Computed values

GW (G₀W₀@PBE) run on 2H-MoTe2 (space group P6_3/mmc), +1.5% biaxial strain parallel to (0001) finished: computed band gap E_g = 0.91 eV [observed: unstrained MoTe2 (2H, P63/mmc): band gap = 1.0 eV]